First-principles data

r2SCAN+rVV10 predicts that Tl2Se2S [Cmc21, orthorhombic] has a cell volume per atom of 28 Å³ per atom.

HSEsol gives Cs2Mg3SnP4 [Cm, monoclinic] an electronic dielectric constant of 6.52, a lowest zone-center optical phonon frequency of 45 cm^-1 and a max. Gamma-point phonon frequency (incl. LO/TO splitting) of 389 cm^-1.

r2SCAN predicts that the (311) surface plane of Pb2MgWO6 (PMW) [Fm-3m, cubic] (remark: perhaps lowered by a distortion) has a surface energy of 0.8 J/m^2.

HSE06 gives Mn2Mo3O8 [P63mc, hexagonal] a calculated E_gap of 2.4 eV.

r2SCAN gives Sc2MoO6 [P42/mnm, tetragonal] a max. principal κ_L (300 K, BTE, r2SCAN) of 7.31 W/m·K.

r2SCAN predicts that the (210) B2 FeCo surface has a surface energy of 2.9 J/m^2.

r2SCAN gives the (11-22) V6C2N surface [P-31m, trigonal] a WF of 3.1 eV.

r2SCAN gives AlB2 (aluminium diboride) [P6/mmm, hexagonal] a phonon-limited resistivity at 300 K along the most conductive direction (r2SCAN) of 3.53 uOhm cm, a resistivity anisotropy ρ_max/ρ_min (r2SCAN) of 1.19, an electrical resistivity due to phonon scattering at 77 K, calculated with Ziman's formula and the r2SCAN functional of 0.11 uOhm cm, a temperature coefficient of the phonon-limited resistivity at 300 K in r2SCAN of 0.551 % per K, a Drude relaxation time at 300 K (r2SCAN) of 14.6 fs and a plasma energy ħω_p (r2SCAN) of 9.19 eV.

G0W0@r2SCAN gives LiBeP [P4/nmm] (start: r²SCAN, carriers: holes) a G0W0 hole effective mass along the lightest direction of 0.31 m₀, a maximum directional hole effective mass (G₀W₀) of 0.97 m₀, an assured hole density-of-states effective mass (G0W0) of 1.41 m₀, a hole complexity factor (G0W0) of 8.2 and an assured Fermi surface complexity factor for holes from G0W0 of 6.5.

r2SCAN+rVV10 predicts that NaAlP2S6 [Fdd2, orthorhombic] has a K_0 of 25 GPa.

DD-RSH-CAM with spin-orbit coupling predicts that monoclinic aluminium niobate has a calculated E_gap of 6.8 eV.

HSE06 predicts that ordered Sc1.5In0.5N [P63/mmc, hexagonal] has an E_f of -1.6 eV atom⁻¹.

r2SCAN predicts that the (0001) Cs8NaAu6 surface [R-3, rhombohedral] has a WF of 1.5 eV.

r2SCAN gives Ca2ZnN [Cmcm, orthorhombic] an E_f of -0.7 eV atom⁻¹.

r2SCAN gives the (11-1) ZrVO4 surface [P2/c, monoclinic] a surface energy of 1.0 J/m^2.

r2SCAN with independent particles and HSE06's gap predicts that AgMgInSe3 [Cm, monoclinic] has a difference in optical absorption threshold between polarizations of 0.51 eV, an ion-clamped dielectric constant within the independent-particle approximation (IPA) of 6.07, a photovoltaic efficiency limit for an absorber thickness of 500 nm of 26.5 % and a linear absorption coefficient at a wavelength of 589 nm of 5.18 per μm.

r2SCAN predicts that the (010) YMoN3 surface [C2/c, monoclinic] has a valence band maximum below the vacuum level of 5.8 eV.

HSE06 gives BaGe4O9 (barium tetragermanate) [P321, trigonal] a calculated minimum direct energy gap of 5.22 eV, a density ρ of 5.08 g/cm^3 and an energy above the convex hull of competing phases of -44 meV atom⁻¹. Measurements on BaGe4O9 (hexagonal) find a density of 5.09 g/cm³.

strained cells' stresses (r2SCAN) gives ordered CuGaSe1.5S0.5 [C2, monoclinic] a P-wave modulus M as provided to AMSET of 118 GPa.

strained cells' levels (r2SCAN, without spin-orbit coupling) predicts that Rb2Te3 [Pnma, orthorhombic] has a deformation potential constant for holes of 0.8 eV.

r2SCAN+rVV10 predicts that La5GaTe4 [I4/m, tetragonal] (anion: Te) has a hydrolysis energy (forming H2Te) of 0.13 eV per H₂O.

r2SCAN+rVV10 gives Zr5Sn3 [P63/mcm, hexagonal] a K_0 of 114 GPa.

r2SCAN predicts that the (112) In2SnO5 surface [I41/amd, tetragonal] has a valence band maximum below the vacuum level of 7.3 eV.

r2SCAN+U, with HSE06's ε∞ gives NaGdTi2O6 [Pmn21, orthorhombic] a max. Gamma-point phonon frequency (incl. LO/TO splitting) of 817 cm^-1 and a maximum principal refractive index n_max of 2.29.